Calculated properties

crystal	system	functional	remark	result
a-InGaZnO4 (low density, 5.24 g/cc)	Zn atom (neighbours O at 1.89, 1.92 and 1.92 Å; H at 1.68 Å; nearest metal Ga at 2.82 Å; 1.68 Å from the defect) at an O vacancy holding two H (charge +1; as two H on metals; the missing O was bonded to 2 In and 2 Zn; nearest metals In at 2.0 Å, In at 2.2 Å, Zn at 2.2 Å, Zn at 2.3 Å and Ga at 3.4 Å)	HSE06 on r2SCAN geometries	a learned potential made the glass; the isotropic part lacks core polarization; this form is never the stable one in HSE06	a_iso(⁶⁷Zn) -48.7 MHz; ⁶⁷Zn HFC tensor principal value of least magnitude -29.9 MHz; intermediate-magnitude principal component of the zinc-67 hyperfine interaction -47.0 MHz; largest-magnitude principal component of the zinc-67 hyperfine interaction -69.0 MHz
H-covered Ge(001)-2×1	reaction H* + H* → H2(g) (recombinative desorption) at neighbouring atoms of two dimers in one row (Ge-H and Ge-H), 2.56 nm² cell	rev-vdW-DF2//r2SCAN+rVV10	not checked against measurements	ΔE_rxn (separated products) 1.18 eV; reaction energy, final state = products on the surface before desorption 1.31 eV; product desorption energy -0.13 eV
TMCS adsorbed on a bare RuO2(110) surface	coverage 0.85 per nm², intact	rev-vdW-DF2	the same calculation in r2SCAN+rVV10 missed its lab check; at best metastable, as a reacted form is lower in r2SCAN+rVV10	E_ads (negative for stable adsorption) -1.30 eV
non-crystalline Al2O3 with 7.2 surface OH groups per square nanometer	reaction [C8H17S]* + Mo(CO)6 → [C8H17S]Mo(CO)5* + CO at a full inhibitor layer of 1-octanethiol (bound by OctSH + OH* → C8H17S* + H2O; 4.5 per nm²), less one molecule per cell,, 1.11 nm² cell, gas at 10 Pa	transition-state theory on ωB97M-V//r2SCAN+rVV10	not checked against measurements; an unconfirmed saddle; one patch of a glass that a learned potential made; the slab has a lower form; with estimated vibrations	Arrhenius parameter Ea for the rate constant from the adsorbed state at 250 °C 2.70 eV; log10(k/s⁻¹) from the adsorbed state at 250 °C -13.8; log10 of the reverse rate constant in s⁻¹ at 250 °C -3.2; log10 of the reaction probability per surface collision at 250 °C -26.7